Calculated properties

At the ωB97X-V level, an intermediate of the gas-phase ligand exchange Ni(tmeda)Cl2 + BH3 → NiH(tmeda)Cl + BH2Cl (triplet, with both the old and the new bonds; tmeda: tetramethylethylenediamine) shows a length of the additional Ni-B bond between the two reactants of 2.49 angstrom, a MBO(Ni–B) for the additional bond between reactants 1 and 2 of 0.21, a net Hirshfeld charge on the first reactant moiety of 0.28 e and a net spin population on the first reactant fragment of 1.92.